First-principles data

compound, space group, case, theory, remark, result, experiment
ZnInGaHfN4, "Pm, no. 6", -, PET-OMAD-S (machine-learned potential), -, lowest optical-branch frequency at the BZ center (negative for an imaginary mode) 89.23 cm⁻¹, -
ordered GeSe0.5Te0.5, "R3m, no. 160", "(0001) biaxial strain, ε = +3%", TASK, -, theoretical E_gap 1.03 eV, -
Ru3Al, "Fm-3m, no. 225", -, PBEsol, -, volume per atom 13.6 Å³ per atom, -
CaGaAlSe2S2, "P2_1, no. 4", -, Hartree-Fock, -, theoretical E_g (direct) 8.858 eV, -
AgIn2, R-3m, -, HSE06, -, DOS within ~0.2 eV of E_F 0.337 states/eV per atom; mean Fermi velocity ⟨v_F⟩ 11.51 10⁵ m/s, -
In4Co4BiSb3, "P-43m, no. 215", -, PBEsol, -, volume per atom 19.5 Å³ per atom, -
NaInO2, "I-42d, no. 122", -, r²SCAN, doubtful: two programs disagree under PBEsol, lattice parameter a 5.451 Å; cell length c 8.314 Å, -
ordered Hg0.25Zn0.75Te, "Amm2, no. 38", -, PBEsol, without LO-TO splitting, highest-frequency Γ mode without LO–TO splitting 179 cm⁻¹, -
ScHf3Ti2, P-62m, -, LDA, -, DOS within ~0.2 eV of E_F 0.891 states/eV per atom, -
LaYZnGa, Imm2, -, TM, -, theoretical E_gap 0.00 eV, -
In2Ga2S3Te, "Cm, no. 8", -, rVV10, -, formation energy -0.55 eV atom⁻¹, -
BaNi3, "R-3m, no. 166", -1% [0001] uniaxial strain, r²SCAN, -, volume per atom 19.0 Å³ per atom, -
L10 MnNi, "P4/mmm, no. 123", -, LDA+SOC, -, DOS within ~0.4 eV of E_F 1.091 states/eV per atom; largest single-site spin moment (m_max) 2.897 μB; largest absolute orbital contribution to an atom's magnetic moment 0.016 μB, -
hexagonal Ga2S3, -, "(0001) biaxial strain, ε = -2%", HSE06, -, theoretical E_g (direct) 2.959 eV, unstrained Ga2S3 (Cc): band gap 3.4 eV
Sc2Te3, "P2_1/m, no. 11", -, PET-OMat-S (machine-learned potential), -, bulk elastic modulus 30 GPa, -
CaCu2SiP, I4mm, -, PBEsol, -, bulk elastic modulus 105 GPa, -
CuPt4, "I4/m, no. 87", "(001) biaxial strain, ε = +1.6%", r²SCAN, -, ε_⊥ (normal to the (001) plane) -2.438 %, -
Si5C, "P3m1, no. 156", P = 6 GPa, GFN1-xTB (tight binding), -, lowest optical-branch frequency at the BZ center (negative for an imaginary mode) 84.17 cm⁻¹, -
Sr4TiSnO8, "C2/m, no. 12", -, PBEsol, -, formation energy -2.81 eV atom⁻¹, -
SnPtS2Te2, "P3m1, no. 156", -, r2SCAN+rVV10, doubtful: it relaxed to a cell whose proportions differ from the given one's by over 8%, DOS within ~0.2 eV of E_F 0.233 states/eV per atom, -
Pb4CdS3Se2, "R3m, no. 160", -, PBEsol, -, formation energy -0.54 eV atom⁻¹, -
Li2Si, "R-3m, no. 166", -, r²SCAN, -, formation energy -0.23 eV atom⁻¹, -
TiTaCr4, "F-43m, no. 216", -, MACE-MPA-0 (machine-learned potential), -, lowest optical-branch frequency at the BZ center (negative for an imaginary mode) 120.7 cm⁻¹, -
BaAu2Ga2, "I4/mmm, no. 139", +0.75% [001] uniaxial strain, HSE12, -, volume per atom 23.5 Å³ per atom, -